Simulation summary

At the rev-vdW-DF2 on r²SCAN+rVV10 geometries level, the reaction Si-O + HBr → Si-Br + H-O of one molecule with one Si-O bond in amorphous La2Si2O7 (at one 1.66 Å bond picked for a low transition state, with the attacked Si bonded to 4 O, and the leaving O to 2 Si at an angle of 123° to the bond) (remark: barely checked against measurements; a learned potential made the glass; other bonds change too; probably about 0.2 eV too low, to judge by coupled cluster on molecules; the search is unsure in glasses with a metal; the highest of 2 saddles) shows a transition-state energy (relative to the free gas and the empty glass) of 1.26 eV.